Formula, Case, Theory, Remark, "ε_⊥^S (static, E ⊥ c)", "c-axis static dielectric constant, strain-clamped"
wurtzite GaN with Be on 4.17% of the cation sites and Hf on 4.17% of the cation sites, "stress-free, one quasi-random Ga44Be2Hf2N48 cell", GGA-PBEsol, not checked against measurements, 10.35, 11.60
cation-deficient wurtzite ZnO with 2.08% of cation sites vacant to compensate Ge on 2.08% of cation sites, "zero pressure, one Zn46GeO48 SQS", GGA-PBEsol, not checked against measurements, 10.21, 11.26